Simulation summary

Task: estimate the DFT (r2SCAN) result for Ba6Al3GaGe2Si2 [P1].
Answer: average distance from Ga to its 3 nearest neighbors 2.560 Å

Q: What does r2SCAN+SOC give for a neutral V(Pb) center (site 2 of 7) in Pb7S5SeTe [Imm2, orthorhombic] (28-atom host supercell, chemical potentials taken from the elemental phases) (remark: doubtful: it includes the strain energy of another functional's geometry)?
A: The defect formation enthalpy ΔH_f is 2.0 eV.

Q: What does hybrid DFT (HSE06) give for Ca6CoMn2NiO12 [R32, rhombohedral] (remark: not the ground state)?
A: The calculated band gap is 3.4 eV.

Q: What does TM give for Ge substituting for Ga (site 2 of 3) in In5Ga3P4As4 [Cm] (1 in 6)?
A: The calculated ε(lowest unoccupied) − ε(highest occupied) is 0.000 eV.

Q: What does hybrid DFT (HSE06) give for the (110) AlAsGaN surface [P2221, orthorhombic] (t_film = 10.7 Å)?
A: The EA is 4.4 eV.

Q: What does DFT (r2SCAN) give for I substituting for S (site 3 of 3) in a sheet of Zr4S7Se (1 in 21) (remark: doubtful)?
A: The work function φ is 5.0 eV.

Q: What does r2SCAN+rVV10 give for GaInLa6Mn2S14 [P3, trigonal] (remark: not the ground state)?
A: The average volume per atom is 23 Å^3/atom.

Q: What does r2SCAN+rVV10 give for La2N2Ni [I4/mmm, tetragonal] (remark: doubtful: the average over energy may be far from the value at the Fermi level itself, and can even change the other way)?
A: The DOS near E_F (about ±0.4 eV) is 0.373 states/eV per atom.

Q: What does DFT-PBEsol give for an ultrathin sheet of PtSe3TeV (remark: doubtful)?
A: The work function φ is 4.8 eV.

Q: What does hybrid DFT (HSE06) give for Sn substituting for Ga in La5Ru3Ga2 [I213] (1 in 8)?
A: The substitutional energy is -0.2 eV.

Task: estimate the DSH result for AsCaMg2Sb [P3m1, trigonal].
Answer: calculated largest E_g near the Fermi energy 1.603 eV and calculated ε(lowest unoccupied) − ε(highest occupied) 1.603 eV

Task: estimate the BEEF-vdW result for a neutral C(i) center in AuCu2 [P63/mmc, hexagonal] (36-atom host supercell, Cu-rich regime) (remark: doubtful: it includes the strain energy of another functional's geometry).
Answer: defect formation enthalpy ΔH_f 4.0 eV

Q: What does GAM give for a Cr(W) center in HfSiW [Pnma, orthorhombic] (sublattice concentration 1/8)?
A: The DOS near E_F (about ±0.4 eV) is 0.457 states/eV per atom.

Q: What does DFT-PBEsol give for the (001) surface of IrBi2 [C2/m] (5.8 Å film) (remark: doubtful: the cells may differ in a second way, such as a distortion that only some of them made, so their differences needn't come from the stated change)?
A: The work function φ is 4.2 eV.

Task: estimate the DFT-PBEsol result for the (100) ordered Rb0.5Li0.5Cl surface [P4/nmm, tetragonal] (t_film = 11.8 Å).
Answer: EA 1.5 eV

Q: What does DFT (LDA) give for a neutral V(Te) center (site 1 of 4) in a sheet of SSb4SeTe4 (20-atom host supercell, chemical potentials taken from the elemental phases) (remark: doubtful: it includes the strain energy of another functional's geometry)?
A: The defect formation enthalpy ΔH_f is 1.7 eV.